1. hydroxylated (0001) surface of α-Al$_{2}$O$_{3}$ with a bridging OH density of 15.3 nm⁻², F atom (bonded to Al; accepting 2 H bonds from O) of intact adsorbed AlMe2F, coverage 0.73 × 10¹⁴ cm⁻²: HSE06 ΔSCF on r²SCAN+rVV10 geometries (remark: its lab check passed, but had no case like this) F 1s binding energy (referenced to the vacuum level of the adsorbate-free surface, calibrated to one measured line) 689.24 eV
2. gas-phase ion-pair formation e⁻ + HfCl3(NEtMe) → HfCl3⁻ + NEtMe⁺ (rearranged) + e⁻: B2GP-PLYP-D3(BJ)//ωB97X-D3(BJ) (remark: not checked against measurements) thermochemical onset at 0 K 8.20 eV
3. cleavage of the Si–C bond in Si(OH)$_{2}$F-CH$_{3}$, a molecular model of low-k organosilicate glass, by the OH⁻ ion in water, microsolvated by 3 extra waters, 1 mol/L etchant, associative route: ωB97M-V/SMD//B3LYP-D4 (remark: this method missed its lab check) electronic energy change on forming the reactant complex from the isolated reactants -86.3 kJ/mol, TS1 electronic energy relative to infinitely separated reactants (Si-O bond forming, H transferring) -36.3 kJ/mol, ΔE$_{elec}$ of the intermediate (adduct) vs. separated reactants -76.0 kJ/mol, electronic energy of the second transition state (Si–C bond breaking with 2 hydrogen transfers) with respect to the isolated reactants 53.3 kJ/mol, electronic energy of the product complex relative to the isolated reactants -166.7 kJ/mol
4. TiSi$_{2}$ (Cmcm), interstitial O atom ($\mathrm{O_{i}}$), ground-state configuration, O adjacent to 2 Si and 2 Ti, O$_{2}$ gas as the O reservoir: r²SCAN+rVV10 on rescaled r²SCAN geometries (remark: not checked against measurements) dissolution energy neglecting zero-point vibrations -0.76 eV, solution energy E$_{sol}$ with r²SCAN ZPE -0.71 eV
5. abstraction transition state of SiHCl$_{3}$(g) + H(g) → SiCl$_{3}$(g) + H$_{2}$(g), via the spin-doublet route: ωB97X-D3(BJ) magnitude of the imaginary vibrational frequency 1088 cm⁻¹, Hirshfeld charge of the first reactant fragment 0.00 e, fragment spin population of reactant 1 0.36
6. (H$_{2}$)_i in a-InGaO (In:Ga = 1:5), averaged over void-adjacent sites: HISS (remark: a learned potential made the glass; not checked against measurements) minimum activation energy for a single H$_{2}$ diffusion jump in the 0 charge state 0.97 eV, lowest single-step barrier for H$_{2}$ → M–H + OH (q = 0) 0.98 eV
7. self-trapped-hole peroxide center with net charge +2 in amorphous In-Ga mixed oxide ([In]:[Ga] = 1:1), on atoms within a few Å of an O site at the top of the valence band, originally bonded to In at 2.00 Å, In at 2.04 Å, Fermi level at the conduction band minimum, against the perfect film: DFT-HSE06 (remark: a learned potential made the glass; not checked against measurements, and a related check on crystals missed; one site in one model; includes a lasting rearrangement of the glass) ΔE$_{f}$ (charge +2) 3.02 eV
8. Be-Zr co-doped wurtzite GaN with 16.7% Be and 16.7% Zr on the cation sites, zero pressure, one Ga$_{32}$Be$_{8}$Zr$_{8}$N$_{48}$ SQS: DFT-HSE06 (remark: not checked against measurements) stiffened longitudinal acoustic velocity along c 7.39 km/s
9. amorphous In-Zn-O with In:Zn = 1:2, O atom (neighbours Zn at 1.96 Å (which has 4 O), In at 2.07 Å (4 O), In at 2.12 Å (6 O), Zn at 2.49 Å (4 O); 2.58 Å from the defect) at interstitial H (charge -1; as H on metal; nearest metals Zn at 1.7 Å, Zn at 1.8 Å, In at 2.1 Å, Zn at 3.1 Å and Zn at 3.7 Å): DFT-r2SCAN (remark: not checked against measurements; a learned potential made the glass; usually not the lowest form at this charge; without the cell's charged background, about 0.2 eV higher per unit of positive charge; with the core hole its sign may differ) O 1s binding energy shift in the initial-state approximation, relative to the O mean in the pristine film -0.06 eV, O 1s BE shift (initial state only, same atom, defective minus pristine) -0.82 eV
10. reaction iPr-amd* → CH3CH(CH3)NC(CH3)NC(CH3)CH3* + H* on Cu(111), iPr-amd: N,N'-diisopropylacetamidinate: optB88-vdW//rev-vdW-DF2 (remark: the same calculation in rev-vdW-DF2 missed its lab check) activation energy (E$_{a}$) relative to the adsorbed reactant state 1.12 eV
11. low-density a-InGaZnO$_{4}$ (ρ = 4.75 g/cm³), O atom (bonded to 3 In and 1 Zn; 2.37 Å from the defect) at interstitial H (charge -1; as H on metal; nearest metals Zn at 1.7 Å, In at 2.2 Å, In at 2.2 Å, Ga at 2.9 Å and In at 3.3 Å): HSE06 on r²SCAN geometries (remark: such values missed their lab check; a learned potential made the glass; usually not the lowest form at this charge; includes a lasting rearrangement of the glass; the sign means little, as η is near 1) ¹⁷O C_Q -2.44 MHz
12. HBr adsorbed on Si-terminated tetragonal MoSi2(112): optB88-vdW//rev-vdW-DF2 (remark: the same calculation in rev-vdW-DF2 missed its lab check) E$_{ads}$ (negative if bound) -0.34 eV
13. vacant O site in amorphous In–Ga–Zn oxide (In:Ga:Zn = 3:1:1), sample #5, 168 atoms: HISS (remark: a learned potential made the glass; not checked against measurements; corrected for the glass's own relaxation) long-range diffusion barrier relative to the most stable site, q = +2 1.10 eV
14. adsorbed HfCl$_{4}$ on bare W(110), molecularly adsorbed at 0.88 per nm²: vdW-DF2 shortest adsorbate–surface Hf–W distance 2.83 Å
15. amorphous In-Ga-Zn oxide (In:Ga:Zn = 4:1:1), O atom (bonded to 4 In; 3.37 Å from the defect) at an O vacancy (charge 0; the missing O was bonded to 3 In and 1 Zn; nearest metals Zn at 1.9 Å, In at 2.0 Å, In at 2.1 Å, In at 2.3 Å and In at 3.7 Å): LAK on r²SCAN geometries (remark: such values missed their lab check; a learned potential made the glass; it may ionize in a larger cell) ¹⁷O C_Q -2.80 MHz
16. HfO$_{2}$ (Pca2$_{1}$), P atom occupying an O lattice site ($\mathrm{P_{O}}$), substitutional 4a site bonded to 3 Hf and 1 O, mean bond length at the site 2.21 Å, atoms exchanged with the pure elemental phases: r²SCAN with HSE06 band edges (remark: not checked against measurements) formation energy with the Fermi level at midgap 8.52 eV, defect charge state q (E$_{F}$ at midgap) 1 e
17. amorphous SiO$_{2}$ with 4.1 OH/nm², SiH3Cl adsorbed, 10 Pa gas pressure, 1.45 nm² cell: transition-state theory on optB88-vdW//r²SCAN+rVV10 (remark: not checked against measurements; one patch of a glass that a learned potential made; the slab has a lower form) log10 θ$_{eq}$ of the intact molecule at 250 °C, neglecting reactions -5.3
18. Ba-doped polar orthorhombic HfO$_{2}$ (Pca2₁) with Ba on 6.25% of cation sites and charge-compensating vacancies on 3.12% of O sites, zero pressure, one Hf$_{30}$Ba$_{2}$O$_{62}$ SQS: DFT-HSE06 (remark: not checked against measurements) computed E$_{gap}$ (counting any defect levels) 5.5 eV
19. gas-phase dissociation ZrCl4(thf)⁺ → ZrCl4⁺ + THF, thf: tetrahydrofuran: ωB97M-V//ωB97X-D3(BJ) (remark: not checked against measurements) 0 K dissociation energy 2.62 eV
20. the reaction Ti(N(CH3)2)3(Cp)* + H* → Ti(N(CH3)2)2(Cp)* + HN(CH3)2* on Al-terminated γ-TiAl(110): optB88-vdW//rev-vdW-DF2 (remark: this method puts whole depositions too far uphill) reaction energy for separately adsorbed reactants and products -1.10 eV
21. 4H-SiC (P6$_{3}$mc), Ca atom occupying a Si lattice site ($\mathrm{Ca_{Si}}$), k configuration on the Si sublattice, M(q = -1) = 1 μ_B, M(q = -2) = 0 μ_B: DFT-HSE06 (remark: such values missed their lab check) structural relaxation energy of the q = -1 state from the atomic positions of the q = -2 state 0.40 eV, electron–phonon coupling strength (Huang–Rhys factor) in charge state -1, from the geometry of charge state -2 7.5, effective vibrational quantum ħΩ at charge -1 along the generalized coordinate Q between charge states -1 and -2 46 meV, structural relaxation energy of the q = -2 state from the atomic positions of the q = -1 state 0.46 eV, electron–phonon coupling strength (Huang–Rhys factor) in charge state -2, from the geometry of charge state -1 8.3, effective vibrational quantum ħΩ at charge -2 along the generalized coordinate Q between charge states -1 and -2 49 meV
22. amorphous TiO2 with 4.1 OH per nm², reaction O-H* + MoO2Cl2 → O-MoO2Cl* + HCl at a full inhibitor layer of (dimethylamino)trimethylsilane (bound by SiMe3(NMe2) + H* → SiC3H9* + C2H7N; 3.4 per nm²), less one molecule per cell,, 1.46 nm² cell, gas at 10 Pa: transition-state theory on ωB97M-V//r²SCAN+rVV10 (remark: not checked against measurements; one patch of a glass that a learned potential made; with estimated vibrations) activation energy for reaction out of the adsorbed state from the Arrhenius equation at 400 °C 0.79 eV, lg(k/s⁻¹) for the reaction starting from the adsorbed state, 400 °C 7.3, base-10 logarithm of the reverse rate coefficient in s⁻¹ at 400 °C 8.4, log10 of the reactive sticking coefficient at 400 °C -4.6
23. hcp-Zr (31-41) twin GB: DFT-r2SCAN (remark: a lower structure may exist; may depend on the cell's size) minimum Zr–Zr separation 2.73 Å
24. ε-TiH$_{2}$: RPBE + Boltzmann transport with electron-phonon scattering (remark: the same calculation in r2SCAN missed its lab check) electron-phonon resistivity at 295 K along [100] 39.1 μΩ·cm, c-axis phonon-limited resistivity at 295 K 39.0 μΩ·cm, phonon-limited ρ (295 K, from direction-averaged σ) 39.0 μΩ·cm, EMFP at 295 K (ρλ product / phonon-limited resistivity) 3.68 nm